[PBEsol+DMFT] Hf4Ir2Co in R-3m: largest paramagnetic-state d-shell local moment at long times = 0.585 μ_B, largest instantaneous d-shell moment m_inst = 1.511 μ_B, effective mass enhancement = 1.476